DFT results

formula  symmetry  system  functional  result
Fe<sub>6</sub>Ni<sub>2</sub>PdPt<sub>3</sub>  P4/mmm  -  HSE06 hybrid DFT  near-Fermi-level density of states (DOS, window half-width ≈ 0.4 eV) 0.459 states/eV per atom; spin polarization around the Fermi energy -54.07 %; maximum site-projected spin moment 3.391 Bohr magnetons
In<sub>2</sub>Mg<sub>6</sub>N  Fm-3m  neutral In antisite on the N site, 72 atoms per supercell  TM  near-Fermi-level density of states (DOS, window half-width ≈ 0.4 eV) 0.391 states/eV per atom
AuLa<sub>2</sub>Si<sub>2</sub>Zn  P-6m2  neutral Si vacancy (next to 3 Zn), 24 atoms per supercell  WC  near-Fermi-level density of states (DOS, window half-width ≈ 0.4 eV) 0.765 states/eV per atom
CoNi<sub>4</sub>Pt<sub>3</sub>  Cm  Pb replacing Pt (site 3 of 3), 1 of 12 replaced  HSE06 hybrid DFT  near-Fermi-level density of states (DOS, window half-width ≈ 0.4 eV) 0.296 states/eV per atom; spin polarization around the Fermi energy -25.21 %; net spin magnetization integrated over the cell 27.14 Bohr magnetons; maximum site-projected spin moment 2.277 Bohr magnetons